Calculated properties

PET-OMat, quasi-harmonic to first order, on a structure that the potential relaxed and DFT didn't gives Cu4VSCl6 (F-43m) a direction-averaged linear CTE at 300 K (MLIP) of 9.8 ppm/°C, a linear thermal expansivity α averaged over 300–1000 K with a machine-learned force field of 10.8 ppm/°C, a MLIP-predicted mode-averaged Gruneisen parameter at T = 300 K of 0.77, an α$_V$ K$_T$ (300 K, ML potential) of 1.30 MPa/K, a linear thermal expansion coefficient along the a axis at 300 K from a machine-learning potential of 9.8 ppm/°C and a linear thermal expansion coefficient along the b axis at 300 K from a machine-learned potential of 9.8 ppm/°C. HSE06 predicts that TaRbS3 (Pna2_1, no. 33) has a calculated E$_g$ of 0.94 eV. r2SCAN+D3 gives monoclinic I (iodine) (C2/m, no. 12) (spin-restricted) a calculated density of 4.99 g/cc and a D(E$_F$) of 0.09 per eV per atom. Measurements on I2 (Cmce) find a density of 4.94 g/cm³ (293 K, given as specific gravity). r2SCAN gives rhombohedral TlInS$_2$ (thallium indium disulfide) (R$\bar{3}$m, no. 166) a calculated density of 6.56 g/cc, an E$_{compound}$ − E$_{competing}$ phases of -32 meV atom⁻¹ and an E$_{coh}$ of 3.30 eV/atom. r2SCAN gives FeNiGa (P63/mmc) a calculated E$_g$ of 0.00 eV. r2SCAN+rVV10 gives orthorhombic CsYGeS$_4$ (P2$_1$2$_1$2$_1$, no. 19) a calculated density of 3.69 g/cc, an E$_{compound}$ − E$_{competing}$ phases of -30 meV atom⁻¹ and an E$_{coh}$ of 4.58 eV/atom. r2SCAN+rVV10 gives InCl (Fm-3m) a modulus of rigidity (G) of 4 GPa and a modulus of elasticity in tension of 11 GPa. r2SCAN+rVV10 gives monoclinic NdSbO$_4$ (neodymium orthoantimonate) (P2$_1$/c, no. 14) a modulus of rigidity (G) of 51 GPa and a modulus of elasticity in tension of 139 GPa. r2SCAN gives tetragonal CdGeN$_2$ (cadmium germanium nitride) (I$\bar{4}$2d, no. 122) an electronic part of the relative permittivity at the r²SCAN level of 6.11. r2SCAN+U+rVV10 predicts that tetragonal Mn$_5$ZrSi$_8$O$_{24}$ (P4/nbm, no. 125) (remark: the magnetic order is undecided) has a net magnetic moment μ of 0.61 Bohr magnetons per atom. r2SCAN+rVV10 predicts that rhombohedral Mg$_2$PCl (R$\bar{3}$m, no. 166) has a net magnetic moment μ of 0.00 Bohr magnetons per atom. r2SCAN predicts that monoclinic LiCrH$_2$ (C2/m, no. 12) has an atomic volume of 8.6 A^3/atom. r2SCAN predicts that Pr2SiO5 (P21/c) has a calculated density of 5.71 g/cc and an E$_{compound}$ − E$_{competing}$ phases of -61 meV atom⁻¹. r2SCAN predicts that LaInGaH (P-6m2) has an atomic volume of 20.1 A^3/atom. PBE gives cubic BaTeO$_3$ (barium tellurite) (P2$_1$3, no. 198) a net magnetic moment μ of 0.00 Bohr magnetons per atom. r2SCAN gives monoclinic Li$_2$HfO$_3$ (lithium hafnate) (C2/c, no. 15) an electronic part of the relative permittivity at the r²SCAN level of 3.72. r2SCAN+rVV10 gives tetragonal ThAsTe (P4/nmm, no. 129) (spin-restricted) an atomic volume of 27.3 A^3/atom. PBEsol predicts that rhombohedral Pb$_2$LuNbO$_6$ (R3, no. 146) (compare: mixture) has a PBEsol equilibrium volume of 14.11 A^3/atom and an energy of formation ΔE$_f$ (GGA-PBEsol) of -2.347 eV/atom. r2SCAN gives the (0001) surface of MoOs2B (P-6m2) a surface energy per unit area of 3.16 J/m^2. r2SCAN+U gives triclinic Sr$_2$FeAlO$_5$ (P1, no. 1) an atomic volume of 13.1 A^3/atom. r2SCAN+U gives monoclinic Cs$_4$Ni$_3$F$_{12}$ (P2/m, no. 10) (remark: the magnetic order is undecided) a net magnetic moment μ of 0.21 Bohr magnetons per atom. r2SCAN+rVV10 gives RbScF4 (Cmcm) an E$_{form}$ of -3.92 eV/atom. r2SCAN+rVV10 gives rhombohedral MgPdBr$_6$ (R$\bar{3}$, no. 148) an atomic volume of 25.7 A^3/atom. r2SCANh predicts that Rb2AgTaS4 (Fddd) has an E$_{form}$ of -1.25 eV/atom. r2SCAN+rVV10 gives orthorhombic Sr$_3$CeS$_7$ (Imm2, no. 44) a net magnetic moment μ of 0.00 Bohr magnetons per atom. r2SCAN+D4 gives triclinic H$_3$IO$_2$ (P1, no. 1) an E$_{form}$ of -0.77 eV/atom. HSE06 gives tetragonal BiMnO$_2$Br (P4mm, no. 99) a redshift of the HSE06 gap E$_g$ upon FM alignment of the moments of 0.54 eV and a FM-state bandgap (HSE06) of 1.46 eV. PBE gives trigonal GdTa$_3$O$_9$ (P321, no. 150) a net magnetic moment μ of 0.54 Bohr magnetons per atom. PBE+U predicts that trigonal Co$_2$As$_2$O$_7$ (cobalt pyroarsenate) (P$\bar{3}$1m, no. 162) has a largest site-resolved magnetic moment of 2.59 μB, a net magnetization of 0.00 T and a FM stabilisation energy against the most favourable competing order of -9 meV per magnetic atom. r2SCAN+rVV10 gives orthorhombic LiBO$_2$ (lithium metaborate) (Pnma, no. 62) a net magnetic moment μ of 0.00 Bohr magnetons per atom. r2SCAN+U predicts that Ba2Ti5O9 (Pmm2) has a net magnetic moment μ of 0.00 Bohr magnetons per atom. r2SCAN+U+rVV10 gives Ca3MnO2(OH)5 (P-1) a largest site-resolved magnetic moment of 3.31 μB, a net magnetization of 0.00 T and a FM stabilisation energy against the most favourable competing order of -21.5 meV per magnetic atom.